First-principles data

A Zn atom (bonded to 4 O and 1 H; to 4 O without the defect; 1.88 Å from the defect) at an O vacancy holding one H (charge -1; as H on metal; the missing O was bonded to 1 In, 1 Ga and 1 Zn; nearest metals Ga at 1.8 Å, Zn at 2.1 Å, In at 2.6 Å, Zn at 2.7 Å and Zn at 3.3 Å) in amorphous InGaZnO₄ (a-InGaZnO₄) was studied in HSE06 on r2SCAN geometries (remark: such values missed their lab check; a learned potential made the glass; it may ionize in a larger cell; metals trap two of the electrons, and in HSE06 such forms are almost never as stable as charge +1; includes a lasting rearrangement of the glass), where its C_Q (e²qQ/h) of ⁶⁷Zn equals 31.6 MHz.

Within r2SCAN with semicore states, a Zn atom (bonded to 4 O at 1.94 to 2.05 Å) in amorphous 1:1:2 indium-gallium-zinc oxide (defect-free, quenched sample 1) (remark: such values missed their lab check; a learned potential made the glass) is found to have a C_Q (e²qQ/h) of ⁶⁷Zn of 18.8 MHz.

A Zn atom (bonded to 5 O at 1.92 to 2.38 Å) in amorphous 1:1:4 indium-gallium-zinc oxide (defect-free, quenched sample 2) was studied in LAK on r2SCAN geometries (remark: such values missed their lab check; a learned potential made the glass), where its C_Q (e²qQ/h) of ⁶⁷Zn equals -16.2 MHz.

Within LAK on r2SCAN geometries, a Zn atom (bonded to 5 O; 3.96 Å from the defect) at interstitial H (charge +1; as a hydroxyl; nearest metals Zn at 2.5 Å, Zn at 2.5 Å, Zn at 2.5 Å, Zn at 2.6 Å and Zn at 2.7 Å) in amorphous In-Zn oxide (In:Zn = 1:5) (remark: such values missed their lab check; a learned potential made the glass) is found to have a C_Q (e²qQ/h) of ⁶⁷Zn of 17.7 MHz.

Within HSE06 on r2SCAN geometries, a Zn atom (bonded to 4 O; 3.49 Å from the defect) at interstitial H (charge -1; as a hydroxyl; nearest metals Zn at 2.5 Å, Zn at 2.6 Å, In at 2.7 Å, In at 2.9 Å and Zn at 2.9 Å) in amorphous 2:1:3 indium-gallium-zinc oxide (remark: such values missed their lab check; a learned potential made the glass; it may ionize in a larger cell; metals trap two of the electrons, and in HSE06 such forms are almost never as stable as charge +1) is found to have a C_Q (e²qQ/h) of ⁶⁷Zn of 23.0 MHz.

Within r2SCAN with semicore states, a Zn atom (bonded to 4 O at 1.93 to 2.06 Å) in amorphous 2:1:2 indium-gallium-zinc oxide (defect-free, quenched sample 4) (remark: such values missed their lab check; a learned potential made the glass) is found to have a C_Q (e²qQ/h) of ⁶⁷Zn of 23.6 MHz.

A Zn atom (bonded to 4 O; 2.71 Å from the defect) at interstitial H (charge -1; as a hydroxyl; nearest metals In at 2.6 Å, Zn at 2.6 Å, In at 2.6 Å, In at 2.6 Å and Zn at 2.7 Å) in amorphous In-Ga-Zn oxide (In:Ga:Zn = 2:1:1) was studied in HSE06 on r2SCAN geometries (remark: such values missed their lab check; a learned potential made the glass; it may ionize in a larger cell; metals trap two of the electrons, and in HSE06 such forms are almost never as stable as charge +1), where its C_Q (e²qQ/h) of ⁶⁷Zn equals 18.4 MHz.

A Zn atom (bonded to 4 O; 3.99 Å from the defect) at interstitial H (charge -1; as a hydroxyl; nearest metals Ga at 2.4 Å, Ga at 2.5 Å, Zn at 2.6 Å, Zn at 2.7 Å and In at 2.8 Å) in amorphous 1:3:2 indium-gallium-zinc oxide was studied in r2SCAN (remark: such values missed their lab check; a learned potential made the glass; metals trap two of the electrons, and in HSE06 such forms are almost never as stable as charge +1), where its C_Q (e²qQ/h) of ⁶⁷Zn equals 23.5 MHz and its asymmetry parameter η of the electric field gradient tensor equals 0.47.

Within HSE06 on r2SCAN geometries, a Zn atom (neighbours O at 1.93, 1.98 and 2.01 Å; H at 1.68 Å; nearest metal In at 2.98 Å; 1.68 Å from the defect) at interstitial H (charge -1; as H on metal; nearest metals Zn at 1.7 Å, In at 1.9 Å, Ga at 2.4 Å, Zn at 3.2 Å and In at 3.3 Å) in amorphous In-Ga-Zn oxide (In:Ga:Zn = 3:1:2) (remark: such values missed their lab check; a learned potential made the glass; usually not the lowest form at this charge; the sign means little, as η is near 1) is found to have a C_Q (e²qQ/h) of ⁶⁷Zn of -15.4 MHz and an asymmetry parameter η of the electric field gradient tensor of 0.89.

Within r2SCAN, a Zn atom (bonded to 4 O; 2.97 Å from the defect) at interstitial H (charge -1; as H on metal; nearest metals In at 1.9 Å, In at 1.9 Å, Zn at 3.0 Å, Ga at 3.3 Å and In at 3.4 Å) in amorphous 2:2:1 indium-gallium-zinc oxide (remark: such values missed their lab check; a learned potential made the glass; usually not the lowest form at this charge) is found to have a C_Q (e²qQ/h) of ⁶⁷Zn of -26.4 MHz and an asymmetry parameter η of the electric field gradient tensor of 0.82.

A Zn atom (bonded to 4 O; 2.93 Å from the defect) at interstitial H (charge +1; as a hydroxyl; nearest metals Zn at 2.3 Å, Zn at 2.4 Å, Zn at 2.5 Å, Zn at 2.7 Å and Zn at 2.7 Å) in a-GaZnO (Ga:Zn = 1:5) was studied in LAK on r2SCAN geometries (remark: such values missed their lab check; a learned potential made the glass; includes a lasting rearrangement of the glass), where its C_Q (e²qQ/h) of ⁶⁷Zn equals 20.3 MHz.

Within LAK on r2SCAN geometries, a Zn atom (bonded to 4 O; 3.31 Å from the defect) at an O vacancy (charge 0; the missing O was bonded to 2 In and 2 Zn; nearest metals In at 1.4 Å, Zn at 2.1 Å, In at 2.7 Å, Zn at 3.2 Å and Zn at 3.3 Å) in a-InZnO (In:Zn = 1:3) (remark: such values missed their lab check; a learned potential made the glass; includes a lasting rearrangement of the glass; the sign means little, as η is near 1) is found to have a C_Q (e²qQ/h) of ⁶⁷Zn of -16.3 MHz.

A Zn atom (bonded to 4 O; to 5 O without the defect; 2.87 Å from the defect) at interstitial H (charge -1; as H on metal; nearest metals Zn at 1.7 Å, Zn at 1.7 Å, Zn at 2.9 Å, Ga at 3.0 Å and Zn at 3.3 Å) in amorphous In-Ga-Zn oxide (In:Ga:Zn = 1:3:6) was studied in HSE06 on r2SCAN geometries (remark: such values missed their lab check; a learned potential made the glass; usually not the lowest form at this charge; includes a lasting rearrangement of the glass; the sign means little, as η is near 1), where its C_Q (e²qQ/h) of ⁶⁷Zn equals -23.1 MHz.

A Zn atom (bonded to 4 O; 3.38 Å from the defect) at interstitial H (charge -1; as a hydroxyl; nearest metals Zn at 2.4 Å, Ga at 2.5 Å, Zn at 3.0 Å, In at 3.2 Å and Ga at 3.3 Å) in amorphous 4:2:3 indium-gallium-zinc oxide was studied in HSE06 on r2SCAN geometries (remark: such values missed their lab check; a learned potential made the glass; it may ionize in a larger cell; metals trap two of the electrons, and in HSE06 such forms are almost never as stable as charge +1; includes a lasting rearrangement of the glass), where its C_Q (e²qQ/h) of ⁶⁷Zn equals 15.6 MHz.

Within r2SCAN, a Zn atom (neighbours O at 1.84, 1.88 and 1.97 Å; nearest metal In at 3.20 Å; 3.71 Å from the defect) at interstitial H (charge +1; as a hydroxyl; nearest metals In at 2.4 Å, In at 2.5 Å, In at 2.6 Å, In at 2.8 Å and In at 3.3 Å) in a-InZnO (In:Zn = 5:1) (remark: such values missed their lab check; a learned potential made the glass) is found to have a C_Q (e²qQ/h) of ⁶⁷Zn of 55.4 MHz and an asymmetry parameter η of the electric field gradient tensor of 0.39.